DFT results

PET-MAD-S 1.6 (machine-learned potential) gives the lanthanum hafnium phosphide LaHfP2 (R-3m) an elastic constant C44 of 88.70 GPa, a Poisson's ratio (Hill average) of 0.228, a longitudinal speed of sound in a polycrystal of 5.087 km/s, a transverse speed of sound in a polycrystal of 3.020 km/s and an elastic Debye temperature of 355.4 K.
PET-OMAD-S (machine-learned potential) gives TaV3Pt4 (I4/mmm) a volume of 14 Å³/atom.
DFT-PBEsol gives Lu2O2Te (P-3m1) (+0.5% biaxial strain in the (10-10) plane) (remark: without LO-TO splitting) a highest zone-center phonon frequency of 462 cm-1.
DFT-PBEsol gives intermetallic LaLiZn2Al (Imm2) a density of states within about 0.2 eV of the Fermi level of 0.795 states/eV per atom, a shear modulus (Hill average) of 22.60 GPa, a Young's modulus (Hill average) of 59.87 GPa, a Drude plasma energy (mean over directions) of 4.083 eV, a resistivity times mean free path, ρλ (mean over directions) of 12.55 10⁻¹⁶ Ω m² and a Poisson's ratio (Hill average) of 0.325.